Calculated properties

crystal & system & method & remark & result \\
\hline
BuNH2 adsorbed on hydroxylated anatase TiO2(001), with 4.7 terminal OH per nm² & molecular adsorption, coverage 0.78 nm⁻² & ωB97M-V//r2SCAN+rVV10 & not checked against measurements; the real surface's reconstruction is left out; at best metastable, as a reacted form is lower in r2SCAN+rVV10 & E$_{slab}$+ads − E$_{slab}$ − E$_{ads}$,free -1.26 eV \\
N atom adsorbed on the amorphous HfO$_{2}$ surface at 6.7 OH/nm² & adsorbate surface density 0.84 × 10¹⁸ m⁻² & r2SCAN+rVV10 & not checked against measurements; one small patch, and a learned potential made the glass; a bond of the surface opens & E$_{slab}$+ads − E$_{slab}$ − E$_{ads}$,free -1.67 eV; adsorption energy with respect to 1/2 N$_{2}$(g) 3.12 eV \\
Hf(OtBu)4 adsorbed on TiN(111), with a full layer of O in the places of the next N, and H on one O in three & molecular adsorption, coverage 0.62 nm⁻² & r2SCAN+rVV10 & not checked against measurements; an idealized termination; at best metastable, as a reacted form is lower in r2SCAN+rVV10 & E$_{slab}$+ads − E$_{slab}$ − E$_{ads}$,free -1.73 eV \\
SiI4 adsorbed on amorphous Al2O3 with 7.2 OH per nm² & coverage 0.90 per nm², intact & ωB97M-V//r2SCAN+rVV10 & not checked against measurements; one small patch, and a learned potential made the glass; the surface is metastable, as it has a lower form; at best metastable, as a reacted form is lower in r2SCAN+rVV10 & E$_{slab}$+ads − E$_{slab}$ − E$_{ads}$,free -0.88 eV \\